Simulation summary

Within CHGNet 0.3.0 (machine-learned potential), ordered In0.5Ga1.5O3 in #8 (+3.6% biaxial strain in the (100) plane, other dimensions held) is found to have an energy difference ΔE with respect to the unstrained lattice of 24.77 meV per atom and an average in-plane stress (σ_xx + σ_yy)/2 (tensile > 0) of 8.345 GPa.
Within SevenNet-l3i5 (machine-learned potential), Sc3Hf2N3O4 in #71 is found to have a lowest optical phonon frequency at Γ (imaginary shown as negative) of -314.6 cm^-1.
FeGa2Te4 in #111 was studied in HSE, where its magnetic moment per atom equals 0.00 μB/atom.
Within PBE+U, NaSr4V3O12 in Im-3m is found to have a formation enthalpy of -2.77 eV/atom.
Within GGA-PBE, NaPb in #221 is found to have a D(E) averaged from about 0.2 eV below to about 0.2 eV above E_F of 0.425 states/eV per atom and an average electron speed at the Fermi level of 11.80 10⁵ m/s.
ordered Cd0.5Zn0.5 in #187 was studied in LDA, where its bulk modulus B equals 61 GPa.
Within MACE-MPA-0 (machine-learned potential), In2Al3PAs4 in Cm is found to have a bulk modulus B of 70 GPa.
Within GGA-PBEsol, CaNi2O4 in #88 (+2.4% biaxial strain in the (001) plane) is found to have a calculated band gap E_g of 0.00 eV.
In2BP3 in #156 was studied in SCAN, where its calculated band gap E_g equals 0.16 eV.
Within SevenNet-0+D3(BJ) (machine-learned potential), AgAsNF in #160 is found to have a formation enthalpy of -0.26 eV/atom.
Within GGA-PBE, CuGe3Te4 in Cmmm (at 4 GPa) is found to have an atomic volume of 23.6 Å³ per atom.
SnReS2Se2 in Cm was studied in LDA (remark: doubtful: it includes the strain energy of another functional's geometry), where its formation enthalpy equals -0.25 eV/atom.
Within PET-OMat-S (machine-learned potential), NiCuAl3 in #107 is found to have an atomic volume of 13.5 Å³ per atom.
Within revTPSS, PdNi in #166 (+0.75% biaxial strain in the (0001) plane) is found to have a magnetic moment per atom of 0.51 μB/atom.
Within GLLB-SC, LiZnNbO4 in #91 is found to have an electron effective mass of 0.89 m₀.
Ba2YBiO6 in #225 (on the lattice of Ba2YNbO6) was studied in GGA-PBEsol, where its longitudinal sound speed in the polycrystalline material equals 6.078 km/s, its polycrystalline shear wave velocity equals 3.354 km/s and its θ_D from elastic constants equals 452.7 K.
HfWO5 in I4mm was studied in PBE0@PBE, where its calculated minimum direct band gap equals 3.949 eV.
Within rVV10, GeBi3SbTe7 in P3m1 is found to have a formation enthalpy of -0.18 eV/atom.
Within GGA-PBEsol, Ga5PAs3Sb in #160 is found to have an atomic volume of 23.3 Å³ per atom.
SrTaRu2Si2 in #99 was studied in LDA (remark: doubtful: it includes the strain energy of another functional's geometry), where its formation enthalpy equals -0.27 eV/atom.
Within SCAN, GaBP2 in #115 (at 15 GPa) is found to have an atomic volume of 14.0 Å³ per atom.
Within SevenNet-0 (machine-learned potential), BaHfNi4Al6 in #191 (remark: without LO-TO splitting) is found to have a highest optical phonon frequency at Γ of 477 cm^-1.
CdMn2O3 in #12 (spins alternating (010) planes) was studied in GGA-PBEsol, where its largest atomic spin magnetic moment equals 4.394 Bohr magnetons and its energy relative to the FM-initialized state equals -59.89 meV per Mn atom.
Ta6PtAl in #200 was studied in PET-OMat-S (machine-learned potential), where its bulk modulus B equals 184 GPa.